Crystal & Space group & System & Theory & Median mean free path of heat-carrying phonons [nm] & Median group velocity of heat-carrying phonons [km/s] & Median τph (heat carriers) [ps] \\
\hline
tetragonal Ba₃Sc₂S₆ (barium scandium sulfide) & I4/mmm & T = 300 K & r2SCAN+rVV10 & 6.0 & 2.5 & 1.9 \\
Pr3Si2S8I & C2/c & at 300 K & r²SCAN & 22 & 2.2 & 10 \\
CdI2-type HfTe₂ & - & T = 600 K & r2SCAN+rVV10 & 24 & 1.6 & 12 \\
BiCu3S4 & Pmn21 & at 300 K & r²SCAN & 6.3 & 1.5 & 6.4 \\
Cu3B7O13Br & F-43c & at 300 K & r²SCAN & 2.8 & 3.0 & 1.2 \\
Sc3AlO6 & R-3 & at 300 K & r²SCAN & 60 & 4.7 & 11 \\
tetragonal BaNbO₂N & P4mm & T = 600 K & r²SCAN & 7.7 & 3.4 & 3.5 \\
trigonal LaCr(PO₄)₂ & P-3 & T = 300 K & r2SCAN+U & 2.5 & 2.8 & 0.92 \\